Calculated properties

DFT-LDA run on 2H-WTe2, 2D form, 2 layers thick finished: E_vac − E_CBM = 3.90 eV
DFT (PBEsol) run on (010) orthorhombic In3AsSb2 surface (Imm2, #44), slab thickness = 13.5 Å finished: E_vac − E_CBM = 4.27 eV
PBE+D3(BJ) run on trigonal MoSSe (P-3m1, #164), 2D form, 1-layer-thick film (remark: doubtful) finished: E_vac − E_CBM = 3.58 eV
HSE06 hybrid DFT run on (11-20) trigonal GaAlAsSb surface (P3m1, #156), slab thickness = 4.2 Å finished: E_vac − E_CBM = 3.54 eV
DFT (PBE) run on (010) orthorhombic Sc5InN6 surface (Cmmm, #65), slab thickness = 6.8 Å finished: E_vac − E_CBM = 2.99 eV
PBE+rVV10L run on (10-10) wurtzite InP surface (P6_3mc, #186), slab thickness = 14.4 Å finished: E_vac − E_CBM = 4.18 eV; vs measured: InP (F-43m): electron affinity 4.4 eV (approximate value)
DFT (PBE) run on In3PAsSb (Imm2), (010) surface, 4.4 Å film finished: E_vac − E_CBM = 3.82 eV
HSE03 run on TlBiSe2 (R-3m), (11-20) surface, 6.5 Å film finished: E_vac − E_CBM = 4.46 eV